{"compound": "molybdenum (Mo)", "space_group": "Im-3m", "system": "gallium impurity atom on the (110) facet, unreconstructed, with the step along [1-11], on the vicinal (5 4 -1) surface with terraces 11.5 Å wide, one Ga per 8.1 Å of step", "method": "r2SCAN+rVV10 on rescaled PBEsol geometries", "remark": "this method missed its lab check", "energy gain on moving from the preferred terrace site to the preferred step site (positive if more stable at the step) [eV]": 0.23, "change in step line energy upon Ga segregation from the terrace to the step edge [meV/Å]": -28, "base-10 logarithm of the occupation of the most favourable step site relative to the most favourable terrace site (dilute Boltzmann approximation, 25 °C)": 3.9, "base-10 logarithm of the occupation of the most favourable step site relative to the most favourable terrace site (dilute Boltzmann approximation, 200 °C)": 2.5, "base-10 logarithm of the occupation of the most favourable step site relative to the most favourable terrace site (dilute Boltzmann approximation, 400 °C)": 1.7}
{"compound": "platinum (Pt)", "space_group": "Fm-3m", "system": "iron impurity atom on the (111) facet, unreconstructed, with the B step (close-packed, with a triangular microfacet), on the vicinal (332) surface with terraces 12.8 Å wide, one Fe per 8.3 Å of step", "method": "LDA on rescaled PBEsol geometries", "remark": "the same calculation in r2SCAN+rVV10 missed its lab check", "energy gain on moving from the preferred terrace site to the preferred step site (positive if more stable at the step) [eV]": 0.06, "change in step line energy upon Fe segregation from the terrace to the step edge [meV/Å]": -8, "base-10 logarithm of the occupation of the most favourable step site relative to the most favourable terrace site (dilute Boltzmann approximation, 25 °C)": 1.1, "base-10 logarithm of the occupation of the most favourable step site relative to the most favourable terrace site (dilute Boltzmann approximation, 200 °C)": 0.7, "base-10 logarithm of the occupation of the most favourable step site relative to the most favourable terrace site (dilute Boltzmann approximation, 400 °C)": 0.5}